Calculated properties

compound & system & method & remark & result \\
\hline
Mo(110) (clean surface) & B atom (in B2H5; bonded to 3 H and B, and to 3 Mo of the surface) of the adsorbed product of the step B2H6 → H* + B2H5* (B2H6 dissociates at its B-H bond), adsorbate coverage of 0.89 per nm² & r2SCAN ΔSCF on r2SCAN+rVV10 geometries & its lab check passed, but had no case like this; the product may have lower forms & E$_B$(B 1s) (E$_F$ = 0, calibrated to one experimental line) 189.47 eV \\
SiO2 on Si3N4 & added B atom (bonded to 3 N at 1.46 to 1.50 Å; 6.6 Å into the amorphous Si3N4 from the interface) at a Si dangling bond (backed by three N) with B in place of the Si (charge -2; 6.6 Å into the amorphous Si3N4 from the interface) in a stack & HSE06 ΔSCF & atoms' shifts narrowly missed their lab check; one small model of the interface; its carriers may lie in a trap of the stack's own & B 1s BE vs. amorphous Si$_3$N$_4$ VBM (calibrated to one measured line) 188.70 eV \\
clean (101)-oriented anatase-type TiO$_2$ surface & B atom (bonded to 3 F, and to O of the surface) of intact adsorbed BF3, adsorbate coverage of 0.86 per nm² & PBEsol ΔSCF on r2SCAN+rVV10 geometries & its lab check passed, but had no case like this & binding energy E$_b$ of the boron 1s level with respect to the vacuum level of the surface without adsorbates (calibrated to one measured line) 198.92 eV \\
TiN(111) with NH adsorbed at 100% of the lattice positions that the next N atoms would occupy & B atom (in BCl2; bonded to 2 Cl, and to N of the surface) of the adsorbed product of the step N-H* + BCl3 → N-BCl2* + HCl, adsorbate coverage of 1.08 per nm² & RPBE ΔSCF on r2SCAN+rVV10 geometries & its lab check passed, but had no case like this; an idealized termination; the product may have lower forms & E$_B$(B 1s) (E$_F$ = 0, calibrated to one experimental line) 191.54 eV \\
Co(0001) (clean surface) & B atom (in BCl2; bonded to 2 Cl, and to 3 Co of the surface) of the adsorbed product of the step BCl3 → BCl2* + Cl*, adsorbate coverage of 1.19 per nm² & r2SCAN ΔSCF on r2SCAN+rVV10 geometries & its lab check passed, but had no case like this; the product may have lower forms & E$_B$(B 1s) (E$_F$ = 0, calibrated to one experimental line) 190.23 eV \\
pristine AlN(10$\bar{1}$0) & B atom (in B2H6; bonded to 3 H, and to N of the surface) of reacted B2H6 (rearranged), adsorbate coverage of 1.08 per nm² & HSE06 ΔSCF on r2SCAN+rVV10 geometries & its lab check passed, but had no case like this; other products may be lower & binding energy E$_b$ of the boron 1s level with respect to the vacuum level of the surface without adsorbates (calibrated to one measured line) 194.75 eV \\